DFT results

Calculations on the reaction AlH(CH3)2* → AlH(CH3)* + CH3* on Al-terminated θ-CuAl2(001) precovered with 15.7 Al per nm² (1.46 nm² cell) with RPBE//rev-vdW-DF2 yield an E$_{a}$ from the adsorbed reactant of 0.30 eV, an E$_{a}$,rev (from separately adsorbed products) of 0.70 eV, a transition-state level on the energy profile, with the gas-phase reactant as zero of -0.40 eV and a transition-state destabilization relative to the clean surface, both energies referenced to the gas (positive = less stable) of 0.29 eV.

Calculations on the surface reaction AlF$_{3}$_ads → AlF$_{2}$_ads + F_ads on single-crystal Mo(111) with RPBE//rev-vdW-DF2 yield an E$_{a}$ from the adsorbed reactant of 0.79 eV and a transition-state level on the energy profile, with the gas-phase reactant as zero of -1.73 eV.

Calculations on the reaction CoCl2* → CoCl* + Cl* on Co(0001) with rev-vdW-DF2 (remark: this method missed its lab check; it probably has a faster way to split) yield an E$_{a}$ from the adsorbed reactant of 0.23 eV and a transition-state level on the energy profile, with the gas-phase reactant as zero of -3.15 eV.

With optB88-vdW//rev-vdW-DF2, we obtain for the surface reaction Ti(NH$_{2}$)I$_{4}$(ads) → Ti(HI)(NH)I$_{3}$(ads) on TiN(100) with N/Ti termination (remark: the same calculation in rev-vdW-DF2 missed its lab check; further bonds break past the saddle) an E$_{a}$ from the adsorbed reactant of 1.22 eV.

Calculations on the decomposition of SiCl$_{4}$* to SiCl$_{3}$* + Cl* over silicon-terminated C54 TiSi$_{2}$(111) with additional preadsorbed silicon (8.8 atoms/nm²) (1.36 nm² cell) with rev-vdW-DF2 (remark: this method missed its lab check on clean surfaces' barriers; DFT didn't follow the whole path) yield an E$_{a}$ from the adsorbed reactant of 0.63 eV, an E$_{a}$,rev (from separately adsorbed products) of 1.25 eV and a transition-state level on the energy profile, with the gas-phase reactant as zero of 0.24 eV.

Calculations on the reaction cyclo[CH2CH2CHCHCH]* → CpH* + H* on Si-terminated TiSi(210) (axes b < c < a) with r2SCAN+rVV10//rev-vdW-DF2 (remark: the same calculation in rev-vdW-DF2 missed its lab check) yield an E$_{a}$ from the adsorbed reactant of 0.72 eV.

With RPBE//rev-vdW-DF2, we obtain for the elementary step Al(N(CH$_{3}$)$_{2}$)2Br* → Al(N(CH$_{3}$)$_{2}$)2* + Br* over the Al–Sc-terminated (111) surface of Al$_{3}$Sc an E$_{a}$ from the adsorbed reactant of 0.18 eV and a transition-state level on the energy profile, with the gas-phase reactant as zero of -0.39 eV.

Calculations on the elementary step W(OH)F$_{4}$* + * → WF$_{4}$* + OH* on W(110) with optB88-vdW//rev-vdW-DF2 (remark: the same calculation in rev-vdW-DF2 missed its lab check) yield an E$_{a}$ from the adsorbed reactant of 0.13 eV.